DFT results

At the transition-state theory on r2SCAN+rVV10 level, the reaction Cl* + BuSH → SBu* + HCl (BuSH = butanethiol) on α-cristobalite SiO₂(101) at a coverage of 4.9 Cl nm⁻² (cell footprint 1.63 nm², gas pressure set to 10 Pa) (remark: this method missed its lab check on sticking probabilities) shows an Ea(from adsorbed state, 250 °C) in the Arrhenius rate law of 1.41 eV, a log10(ν / s⁻¹) of the reaction out of the adsorbed state at 250 °C of 11.5, a log10 of the rate constant from the adsorbed state in s⁻¹ at 250 °C of -2.1, a log10 of the reverse rate constant in s⁻¹ at 250 °C of 0.7 and a log10 of the reaction probability per surface collision at 250 °C of -16.0.